Calculated properties

Formula	Case	Method	Remark	Result
amorphous InGaZnO_x (In/Ga/Zn molar ratio 3/2/1)	In atom (neighbours O at 2.09, 2.09, 2.12, 2.20 and 2.47 Å; nearest metal Ga at 3.07 Å; 2.7 Å from the defect) at an O vacancy (charge +1; the missing O was bonded to 3 In and 1 Ga; nearest metals In at 1.6 Å, Ga at 2.0 Å, In at 2.5 Å, In at 2.7 Å and Zn at 3.3 Å)	HSE06 on r²SCAN geometries	a learned potential made the glass; it may ionize in a larger cell; this form is never the stable one in HSE06	s-projected atomic spin population (PAW sphere) 0.008 electrons; p-orbital spin population in the atom's PAW sphere 0.001 electrons; n_d↑ − n_d↓ in the atom's PAW sphere 0.000 electrons
diamond cubic elemental silicon	substitutional S dopant neighboring the Cl interstitial, charge 0, spin 1/2, about Cs symmetry, nucleus: Si with 4 Si at 2.35 to 2.36 Å, 5.57 Å from the atom with the most spin	PBEsol on HSE06 geometries	-	spin density integrated over the atom's Voronoi cell 0.017 electrons
interstitial B at the Σ3 (112)[1-10] symmetric tilt grain boundary in CsCl-type NiAl	most stable site, one solute atom per 0.80 nm²	r2SCAN	-	smallest B-Ni spacing around the B solute 1.88 angstrom; smallest B-Al spacing around the B solute 2.14 angstrom; q_Bader of the B solute -1.47 e; atomic volume of the B solute (Voronoi) 8.1 Å3
clean Mo(110) single-crystal surface	ordered monolayer of the phosphonic acid C12H27O3P (R-PO(OH)2 → RPO3* + H2, R = dodecyl), grafting density 4.09 molecules/nm², 2 per simulation cell	BEEF-vdW on rev-vdW-DF2 geometries	not checked against measurements	monolayer formation energy per molecule from the uncoated substrate and the vapor (negative values favorable) -3.56 eV; work function Φ of the uncoated substrate 4.80 eV